Simulation summary

HSE06 run on hexagonal MoRu5 (space group P-6m2, no. 187), W substituting for Mo (W_Mo), 16.7% W finished: density of states within about 0.4 eV of the Fermi energy = 0.716 states/eV per atom
r2SCAN run on TaNb3Fe8 (space group R3m), Al substituting for Fe (site 2 of 4), 1 in 32 finished: density of states within about 0.4 eV of the Fermi energy = 0.948 states/eV per atom, electron spin polarization in an energy window around E_F = 29.85 %, M_tot per cell = 66.39 Bohr magnetons, highest spin magnetic moment among all atomic sites = 2.531 Bohr magnetons
r²SCAN+SOC run on tetragonal Sc2BiO2 (space group I4/mmm, no. 139), P substituting for Bi (P_Bi), 1 in 5 finished: density of states within about 0.4 eV of the Fermi energy = 0.131 states/eV per atom
r²SCAN+SOC run on tetragonal CaYSn2 (space group P4/mmm, no. 123), La substituting for Y (La_Y), 25% La finished: density of states within about 0.4 eV of the Fermi energy = 0.556 states/eV per atom